According to r2SCAN meta-GGA, Fe$_{5}$CoNi in Cm has a magnetization M of 2.4 Bohr magnetons per atom.